DFT results

formula	symmetry	method	result
orthorhombic NaMo3Se3 (sodium molybdenum selenide)	Pnma, no. 62	r2SCAN+rVV10	elongation of the Wulff shape 3.8; flatness of the equilibrium crystal habit 1.29; Wulff area fraction of the main facet family 47 %; ⟨γ⟩_Wulff 0.36 J/m2; formation energy at a particle size of 5 nm -0.636 eV/atom; Wulff crystal sphericity 0.72
tetragonal Ta5Ni21Pt5Te10 (tantalum nickel platinum telluride)	I4, no. 79	DFT (r2SCAN)	elongation of the Wulff shape 1; flatness of the equilibrium crystal habit 9.26; Wulff area fraction of the main facet family 82 %; ⟨γ⟩_Wulff 0.32 J/m2; Wulff crystal sphericity 0.47
cubic intermetallic Co28Ni	I-43m, no. 217	DFT (r2SCAN)	elongation of the Wulff shape 1; flatness of the equilibrium crystal habit 1; ⟨γ⟩_Wulff 2.49 J/m2; formation energy at a particle size of 5 nm 0.252 eV/atom; Wulff crystal sphericity 0.98
monoclinic Bi2Zr5O13 (bismuth zirconium oxide)	P21/c, no. 14	DFT (r2SCAN)	elongation of the Wulff shape 1.17; flatness of the equilibrium crystal habit 4.77; Wulff area fraction of the main facet family 73 %; ⟨γ⟩_Wulff 0.46 J/m2; formation energy at a particle size of 5 nm -3.024 eV/atom; Wulff crystal sphericity 0.59
rhombohedral Ti6GaC (titanium gallium carbide)	R-3, no. 148	DFT (r2SCAN)	elongation of the Wulff shape 1; flatness of the equilibrium crystal habit 1.01; Wulff area fraction of the main facet family 30 %; ⟨γ⟩_Wulff 2.00 J/m2; formation energy at a particle size of 5 nm -0.138 eV/atom; Wulff crystal sphericity 0.96
Bi4O7	P-1	DFT (r2SCAN)	elongation of the Wulff shape 1.03; flatness of the equilibrium crystal habit 1.21; ⟨γ⟩_Wulff 0.56 J/m2; formation energy at a particle size of 5 nm -1.125 eV/atom; Wulff crystal sphericity 0.91
rhombohedral Sc5Ti3N8 (scandium titanium nitride)	R-3m, no. 166	DFT (r2SCAN)	elongation of the Wulff shape 1; flatness of the equilibrium crystal habit 1; Wulff area fraction of the main facet family 100 %; ⟨γ⟩_Wulff 1.42 J/m2; formation energy at a particle size of 5 nm -1.952 eV/atom; Wulff crystal sphericity 0.81
Hf5Al3C	P63/mcm	DFT (r2SCAN)	elongation of the Wulff shape 1.07; flatness of the equilibrium crystal habit 1; Wulff area fraction of the main facet family 32 %; ⟨γ⟩_Wulff 2.00 J/m2; formation energy at a particle size of 5 nm -0.246 eV/atom; Wulff crystal sphericity 0.97